First-principles data

We ran HSE on Nb on Sn's site next to Zn on Sn's site in rutile SnO2 [P42/mnm] (in its lowest form at each charge) (remark: the supercell may bias an open shell's anisotropy; not checked against measurements) and found that its shift of the defect formation energy on -1.5% hydrostatic volume change, q = +1, Fermi level pinned at the valence band maximum is 19 meV, its shift of the defect formation energy on +1.5% hydrostatic volume change, q = +1, Fermi level pinned at the valence band maximum is -30 meV, its change in defect formation energy at -2% biaxial strain in the (001) plane for charge state +1, with the Fermi level at the VBM is 35 meV, its change in defect formation energy at +2% biaxial strain in the (001) plane for charge state +1, with the Fermi level at the VBM is -92 meV, its ΔE_form (-1% strain, uniaxial stress ∥ [100], q = +1, E_F at VBM, most stable orientation) is -3 meV and its ΔE_form (+1% strain, uniaxial stress ∥ [100], q = +1, E_F at VBM, most stable orientation) is -16 meV.

We ran HSE on C on Al's site next to Cl on O's site in alpha-Al2O3 [R-3c] (in its lowest form at each charge) (remark: not checked against measurements) and found that its shift of the defect formation energy on -1.5% hydrostatic volume change, q = +2, Fermi level pinned at the valence band maximum is 353 meV, its shift of the defect formation energy on +1.5% hydrostatic volume change, q = +2, Fermi level pinned at the valence band maximum is -361 meV, its change in defect formation energy at -2% biaxial strain in the (001) plane for charge state +2, with the Fermi level at the VBM is 388 meV, its change in defect formation energy at +2% biaxial strain in the (001) plane for charge state +2, with the Fermi level at the VBM is -34 meV, its ΔE_form (-1% strain, uniaxial stress ∥ [100], q = +2, E_F at VBM, most stable orientation) is 6 meV and its ΔE_form (+1% strain, uniaxial stress ∥ [100], q = +2, E_F at VBM, most stable orientation) is -39 meV.